Simulation summary

Compound	Space group	Case	Method	Remark	Result
Mg5Al9	R-3m	neutral Mg-on-Al antisite (site 1 of 3), 56-atom cell	HISS	-	mean density of states in a window of roughly ±0.4 eV centred on E<sub>F</sub> 0.350 states/eV per atom
ZnTe	No. 181	scandium at the zinc position, 1-in-12 replacement	HSE06	doubtful	total magnetic moment per cell 0.500 μ_B; largest local magnetic moment (spin contribution) 0.155 μ_B
ordered In<sub>0.5</sub>Ga<sub>0.5</sub>P<sub>0.25</sub>Sb<sub>0.75</sub>	No. 38	silicon at the gallium position (next to 4 Sb), 1-in-8 replacement	HSE06	-	computed E<sub>gap</sub> (HOMO-LUMO) 0.000 eV
Pt<sub>2</sub>IrMo<sub>3</sub>	No. 10	(100) slab, 9.7-Å-thick slab	r²SCAN+SOC	-	mean density of states in a window of roughly ±0.2 eV centred on E<sub>F</sub> 0.780 states/eV per atom
Al<sub>5</sub>In<sub>2</sub>P<sub>3</sub>As<sub>4</sub>	No. 160	silicon at the phosphorus position (next to 4 Al), 1-in-9 replacement	PBEsol	doubtful: it relaxed to a cell whose proportions differ from the given one's by over 8%	computed largest eigenvalue gap in the neighborhood of the Fermi level 1.144 eV; computed E<sub>gap</sub> (HOMO-LUMO) 0.000 eV
CoRu<sub>2</sub>Sc<sub>3</sub>	No. 65	-	HSE06	-	mean density of states in a window of roughly ±0.2 eV centred on E<sub>F</sub> 0.461 states/eV per atom
Al<sub>2</sub>MoZr<sub>3</sub>N<sub>2</sub>	No. 156	-	r2SCAN	-	enthalpy of formation -0.95 eV/atom
Cd2SnPbAs2Sb2	P1	-	HSE06	doubtful: it includes the strain energy of another functional's geometry	enthalpy of formation -0.07 eV/atom